{"formula": "Ti4AsN2", "sg": "Cmcm", "xc": "r2SCAN", "R(450 nm) [%]": 50, "R(550 nm) [%]": 57, "R(633 nm) [%]": 59, "R(650 nm) [%]": 59}
{"formula": "CoIrScTi", "sg": "F-43m", "xc": "r2SCAN", "R(450 nm) [%]": 53, "R(550 nm) [%]": 54, "R(633 nm) [%]": 50, "R(650 nm) [%]": 50}
{"formula": "Mo2V3W3", "sg": "Immm", "xc": "r2SCAN", "R(450 nm) [%]": 57, "R(550 nm) [%]": 57, "R(633 nm) [%]": 60, "R(650 nm) [%]": 60}
{"formula": "InY2Zn6", "sg": "P-3m1", "xc": "r2SCAN", "R(450 nm) [%]": 55, "R(550 nm) [%]": 57, "R(633 nm) [%]": 60, "R(650 nm) [%]": 60}
{"formula": "As2GeSc4Se", "sg": "P2/m", "xc": "r2SCAN", "R(450 nm) [%]": 40, "R(550 nm) [%]": 41, "R(633 nm) [%]": 41, "R(650 nm) [%]": 41}
{"formula": "As4Mg3Ni7", "sg": "C2/m", "xc": "r2SCAN", "R(450 nm) [%]": 46, "R(550 nm) [%]": 48, "R(633 nm) [%]": 50, "R(650 nm) [%]": 50}
{"formula": "Ni2Si3Sr", "sg": "Cmcm", "xc": "r2SCAN", "R(450 nm) [%]": 45, "R(550 nm) [%]": 53, "R(633 nm) [%]": 57, "R(650 nm) [%]": 57}
{"formula": "Cu3Ga4MgY2", "sg": "P-4m2", "xc": "r2SCAN", "R(450 nm) [%]": 46, "R(550 nm) [%]": 54, "R(633 nm) [%]": 53, "R(650 nm) [%]": 53}
{"formula": "Ba2Mg2Zn15", "sg": "R-3m", "xc": "r2SCAN", "R(450 nm) [%]": 75, "R(550 nm) [%]": 74, "R(633 nm) [%]": 74, "R(650 nm) [%]": 73}
{"formula": "Pt3Y4Zn", "sg": "Imm2", "xc": "r2SCAN", "R(450 nm) [%]": 44, "R(550 nm) [%]": 46, "R(633 nm) [%]": 61, "R(650 nm) [%]": 63}
{"formula": "TiSb3S8", "sg": "R-3m", "xc": "r2SCAN+rVV10", "R(450 nm) [%]": 26, "R(550 nm) [%]": 24, "R(633 nm) [%]": 23, "R(650 nm) [%]": 24}
{"formula": "Ba2Ge3PdZn4", "sg": "P-4m2", "xc": "r2SCAN", "R(450 nm) [%]": 54, "R(550 nm) [%]": 54, "R(633 nm) [%]": 50, "R(650 nm) [%]": 50}
{"formula": "YTiAs", "sg": "P4/nmm", "xc": "r2SCAN", "R(450 nm) [%]": 37, "R(550 nm) [%]": 43, "R(633 nm) [%]": 43, "R(650 nm) [%]": 43}
{"formula": "GaIr2MgSr2", "sg": "Ibam", "xc": "r2SCAN", "R(450 nm) [%]": 54, "R(550 nm) [%]": 55, "R(633 nm) [%]": 58, "R(650 nm) [%]": 58}
{"formula": "Ga2IrLa", "sg": "P2_1/m", "xc": "r2SCAN", "R(450 nm) [%]": 48, "R(550 nm) [%]": 55, "R(633 nm) [%]": 54, "R(650 nm) [%]": 54}
{"formula": "Co2Rh4GaAl", "sg": "P4/mmm", "xc": "r2SCAN", "R(450 nm) [%]": 56, "R(550 nm) [%]": 56, "R(633 nm) [%]": 57, "R(650 nm) [%]": 57}
{"formula": "MgRh2Ir", "sg": "Cmmm", "xc": "r2SCAN", "R(450 nm) [%]": 67, "R(550 nm) [%]": 75, "R(633 nm) [%]": 76, "R(650 nm) [%]": 76}
{"formula": "AlMg2Rh2", "sg": "P4/mbm", "xc": "r2SCAN", "R(450 nm) [%]": 48, "R(550 nm) [%]": 53, "R(633 nm) [%]": 53, "R(650 nm) [%]": 54}
{"formula": "RuTc", "sg": "P-6m2", "xc": "r2SCAN", "R(450 nm) [%]": 70, "R(550 nm) [%]": 66, "R(633 nm) [%]": 66, "R(650 nm) [%]": 65}
{"formula": "IrZn6Zr2", "sg": "P-3m1", "xc": "r2SCAN", "R(450 nm) [%]": 51, "R(550 nm) [%]": 52, "R(633 nm) [%]": 53, "R(650 nm) [%]": 54}
{"formula": "AgScTe3", "sg": "P2_1/m", "xc": "r2SCAN+rVV10", "R(450 nm) [%]": 44, "R(550 nm) [%]": 42, "R(633 nm) [%]": 39, "R(650 nm) [%]": 38}
{"formula": "AlGa2V", "sg": "I-4m2", "xc": "r2SCAN", "R(450 nm) [%]": 53, "R(550 nm) [%]": 55, "R(633 nm) [%]": 52, "R(650 nm) [%]": 52}
{"formula": "In2MgPt2", "sg": "Pmmn", "xc": "r2SCAN", "R(450 nm) [%]": 42, "R(550 nm) [%]": 64, "R(633 nm) [%]": 71, "R(650 nm) [%]": 72}
{"formula": "MoP2Pd", "sg": "P6_3/mmc", "xc": "r2SCAN", "R(450 nm) [%]": 46, "R(550 nm) [%]": 50, "R(633 nm) [%]": 50, "R(650 nm) [%]": 49}
{"formula": "Mg13Ag3", "sg": "P-6m2", "xc": "r2SCAN", "R(450 nm) [%]": 87, "R(550 nm) [%]": 86, "R(633 nm) [%]": 83, "R(650 nm) [%]": 83}
{"formula": "GaPt3Sn4Y2", "sg": "P-4m2", "xc": "r2SCAN", "R(450 nm) [%]": 51, "R(550 nm) [%]": 53, "R(633 nm) [%]": 52, "R(650 nm) [%]": 52}
{"formula": "Y4Ge2SeS", "sg": "P2/m", "xc": "r2SCAN", "R(450 nm) [%]": 33, "R(550 nm) [%]": 33, "R(633 nm) [%]": 37, "R(650 nm) [%]": 38}
{"formula": "Ga2NbPd9", "sg": "P4/mmm", "xc": "r2SCAN", "R(450 nm) [%]": 60, "R(550 nm) [%]": 65, "R(633 nm) [%]": 65, "R(650 nm) [%]": 65}
{"formula": "C40 niobium disilicide", "sg": "P6_422", "xc": "r2SCAN", "R(450 nm) [%]": 53, "R(550 nm) [%]": 52, "R(633 nm) [%]": 48, "R(650 nm) [%]": 47}
{"formula": "Ni2ScYZn", "sg": "Imm2", "xc": "r2SCAN", "R(450 nm) [%]": 51, "R(550 nm) [%]": 52, "R(633 nm) [%]": 52, "R(650 nm) [%]": 54}
{"formula": "AgBaIn2Pb", "sg": "I4mm", "xc": "r2SCAN", "R(450 nm) [%]": 64, "R(550 nm) [%]": 58, "R(633 nm) [%]": 61, "R(650 nm) [%]": 63}
{"formula": "BaP2W2", "sg": "I4/mmm", "xc": "r2SCAN", "R(450 nm) [%]": 47, "R(550 nm) [%]": 44, "R(633 nm) [%]": 43, "R(650 nm) [%]": 44}